Calculated properties

Crystal  Symmetry  System  Functional  Cohesive stress at a rigid separation of 2.2 Å [GPa]
aluminum (Al)  Fm-3m, no. 225  (111) cleavage with V replacing Al atoms at the fracture plane, 1 V per 4 primitive in-plane unit cells (planar density 3.63 × 10¹⁴ cm⁻²), electrically neutral cell, fracture plane between layers initially 2.30 Å apart  r2SCAN  2.73
ruthenium (Ru)  P63/mmc, no. 194  (0001) cleavage with Be replacing Ru atoms at the fracture plane, 1 Be per 4 primitive in-plane unit cells (planar density 3.95 × 10¹⁴ cm⁻²), electrically neutral cell, fracture plane between layers initially 2.13 Å apart  r2SCAN  7.15